DFT results

We ran one-shot HSE06 on r2SCAN+rVV10 orbitals and geometries on a freestanding ZrO2 membrane with (001) faces and 7 cation layers, derived from the polar oIII polymorph (Pca2_1) (polar axis c, bare, faces named by its polarization as cut) (remark: not checked against measurements; the film left that phase as it relaxed, and what it became depends on the search; the k-mesh can miss a band edge) and found that its ionization energy (IE) of the surface toward which the polarization points is 8.16 eV, its VBM depth below the vacuum level of the negative polar face is 8.11 eV, its EA of the positively polarized surface is 2.98 eV, its E_vac − E_CBM at the negative polar face is 2.93 eV and its calculated energy gap (counting any surface states) is 5.18 eV.
When a free-standing (101) film of 6 cation layers cut from tetragonal (P42/nmc) HfO2 (indexed on a 3.6 × 3.6 × 5.2 Å cell, 1×2 cell, bare) is calculated with one-shot HSE06 on r2SCAN+rVV10 orbitals and geometries (remark: not checked against measurements; it may have no barrier to the lower form; only metastable; the k-mesh can miss a band edge), the mean ionization potential (IP) of the top and bottom surfaces is 8.02 eV, the electron affinity E_vac − E_C (avg. of both sides) is 1.87 eV and the calculated energy gap (counting any surface states) is 6.15 eV.
We ran r2SCAN+rVV10 on a free-standing brookite TiO2(100) slab with 6 cation layers (indexed on a 9.2 × 5.4 × 5.1 Å cell, with 1 × (O added as a peroxide) on each face per 28 Å² cell) (remark: not checked against measurements; the k-mesh can miss a band edge) and found that its mean ionization potential (IP) of the top and bottom surfaces is 8.12 eV, its electron affinity E_vac − E_C (avg. of both sides) is 5.42 eV and its calculated energy gap (counting any surface states) is 2.69 eV.
We ran r2SCAN+rVV10 on a freestanding Hf0.5Zr0.5O2 membrane with (001) faces and 6 cation layers, derived from the polar oIII polymorph (Pca2_1) (polar axis c, Hf and Zr in alternate planes, 1×2 cell, with 1 × (F⁻ added on the positive face and O replaced by F on the negative face) per 53 Å² cell) (remark: the same calculation in HSE06 missed its lab check; the k-mesh can miss a band edge) and found that its bulk-referenced ionization potential of the positively polarized surface is 8.08 eV and its bulk-referenced IP on the negative side of the polarization is 8.18 eV.